Task: estimate the r²SCAN+U and HSE06 result for SrMo<sub>2</sub>(PO<sub>4</sub>)<sub>3</sub> (P-1, #2).
Answer: electronic dielectric constant 3.15, vibrational part of the static dielectric constant 6.36, RI 1.77, birefringence Δn 0.080, below-gap reflectance 0.078 and α<sub>e</sub> 24.6 Å³ per formula unit

Measurements on NaBrO3 (P213) find a refractive index of 1.6168 (cubic, at 589 nm).
Task: estimate the r²SCAN result for NaBrO3 (P213).
Answer: electronic dielectric constant 2.67, vibrational part of the static dielectric constant 3.14, RI 1.63, birefringence Δn 0.000, below-gap reflectance 0.058 and α<sub>e</sub> 6.34 Å³ per formula unit

Task: estimate the HSE result for MgAl<sub>2</sub>SnO<sub>6</sub> (R3, #146).
Answer: electronic dielectric constant 3.33, RI 1.83, birefringence Δn 0.037, below-gap reflectance 0.085 and α<sub>e</sub> 10.1 Å³ per formula unit

Q: What does HSE give for Ca<sub>2</sub>MgP<sub>2</sub> (Cmc2<sub>1</sub>, #36)?
A: The electronic dielectric constant is 6.93, the RI is 2.63, the birefringence Δn is 0.012, the below-gap reflectance is 0.202 and the α<sub>e</sub> is 18.7 Å³ per formula unit.

Task: estimate the r²SCAN and r²SCAN+rVV10 result for Cs<sub>2</sub>MgCl<sub>4</sub> (Pnma, #62).
Answer: electronic dielectric constant 2.47, vibrational part of the static dielectric constant 4.70, RI 1.57, birefringence Δn 0.016, below-gap reflectance 0.050 and α<sub>e</sub> 18.3 Å³ per formula unit

Q: What does r²SCAN and r²SCAN+rVV10 give for MgCl2·H2O (Pnma)?
A: The electronic dielectric constant is 2.57, the vibrational part of the static dielectric constant is 3.20, the RI is 1.60, the birefringence Δn is 0.028, the below-gap reflectance is 0.054 and the α<sub>e</sub> is 7.35 Å³ per formula unit.

Q: What does r²SCAN give for RbCuO (I4/mmm)?
A: The electronic dielectric constant is 3.59, the vibrational part of the static dielectric constant is 2.90, the RI is 1.90, the birefringence Δn is 0.187, the below-gap reflectance is 0.096 and the α<sub>e</sub> is 7.24 Å³ per formula unit.

Q: What does HSE give for Ga<sub>4</sub>NbO<sub>8</sub> (C2/m, #12)?
A: The electronic dielectric constant is 4.34, the RI is 2.08, the birefringence Δn is 0.466, the below-gap reflectance is 0.123 and the α<sub>e</sub> is 18.8 Å³ per formula unit.

Q: What does HSE give for BaGa<sub>2</sub>Sb<sub>2</sub>O<sub>7</sub> (R32, #155)?
A: The electronic dielectric constant is 3.23, the RI is 1.80, the birefringence Δn is 0.119, the below-gap reflectance is 0.081 and the α<sub>e</sub> is 22.1 Å³ per formula unit.

Task: estimate the HSE result for YAlTe<sub>2</sub> (Pm, #6).
Answer: electronic dielectric constant 21.8, RI 4.67, birefringence Δn 2.114, below-gap reflectance 0.419 and α<sub>e</sub> 22.1 Å³ per formula unit

Task: estimate the HSE result for V<sub>2</sub>O<sub>3</sub>(SeO<sub>4</sub>)<sub>2</sub> (C2/c, #15).
Answer: electronic dielectric constant 3.73, RI 1.93, birefringence Δn 0.254, below-gap reflectance 0.101 and α<sub>e</sub> 22.3 Å³ per formula unit

Q: What does HSE give for BiSnBS<sub>4</sub> (P2<sub>1</sub>, #4)?
A: The electronic dielectric constant is 7.36, the RI is 2.71, the birefringence Δn is 0.425, the below-gap reflectance is 0.213 and the α<sub>e</sub> is 26.4 Å³ per formula unit.